Within DFT (LDA), an antiparallel bilayer of MgCl2 on ZrS2 sliding from AbC AcB to AbC BaC stacking (sites lettered from the bottom, anions in capitals, strained to a common lattice) (remark: not checked against measurements) is found to have a peak interlayer shear stress (out of AbC AcB stacking) of 321 MPa.